{"compound": "NpAlGa", "space_group": "P6/mmm", "system": "2 + 2 superlattice", "method": "LDA", "net magnetic moment [μB per atom]": 1.06}
{"compound": "InCrFBrCl", "space_group": "Pmm2", "system": "2 + 2 superlattice", "method": "PBEsol", "net magnetic moment [μB per atom]": 0.80}